Task: estimate the an optimally tuned hybrid with spin-orbit coupling result for Ag2CdO4 (I41/a).
Answer: computed energy gap 1.83 eV

Task: estimate the HSE06 result for monoclinic O5 S1 Tc1 (C2/c, no. 15).
Answer: computed energy gap 2.10 eV

Q: What does r2SCAN+rVV10 give for orthorhombic mercurous chloride (Cmcm, no. 63)?
A: The computed energy gap is 2.71 eV.
In the lab, HgCl (I4/mmm) shows a band gap of 3.5 eV.

Task: estimate the HSE06 result for triclinic Ba1 Ge3 P2 S4 (P1, no. 1).
Answer: computed energy gap 1.90 eV

Task: estimate the r2SCAN+rVV10 result for monoclinic F3 Fe1 Ni1 O1 (C2/m, no. 12).
Answer: computed energy gap 1.09 eV

Task: estimate the HSE06 result for hexagonal rubidium phosphide (P63/mmc, no. 194).
Answer: computed energy gap 0.45 eV

Task: estimate the r2SCAN+U result for triclinic manganese(IV) oxyhydroxide (P1, no. 1).
Answer: computed energy gap 2.59 eV

Task: estimate the r2SCAN+rVV10 result for monoclinic Cl3 Ir1 S1 (Cm, no. 8).
Answer: computed energy gap 2.25 eV

Q: What does r2SCAN give for orthorhombic Ga1 Ge2 Y2 (Immm, no. 71)?
A: The computed energy gap is 0.00 eV.

Q: What does r2SCAN give for orthorhombic Cr1 Mn2 Rb2 S4 (Ibam, no. 72)?
A: The computed energy gap is 0.53 eV.

Task: estimate the HSE06 result for KLu2AuO4 (P-3m1).
Answer: computed energy gap 3.66 eV

Q: What does HSE06 give for rhombohedral Al4 Cd1 S1 Sb4 (R3m, no. 160)?
A: The computed energy gap is 1.35 eV.

Q: What does r2SCAN+rVV10 give for orthorhombic Ag1 Hg1 Se1 Te1 Tl1 (Cmc21, no. 36)?
A: The computed energy gap is 1.03 eV.

Task: estimate the r2SCAN+rVV10 result for orthorhombic P1 S3 Sc3 (Pmmm, no. 47).
Answer: computed energy gap 0.00 eV

Task: estimate the r2SCAN+rVV10 result for rhombohedral Bi1 I1 O3 Ra2 (R-3, no. 148).
Answer: computed energy gap 3.96 eV

Q: What does HSE06 give for triclinic N3 Sr1 W1 (P1, no. 1)?
A: The computed energy gap is 1.99 eV.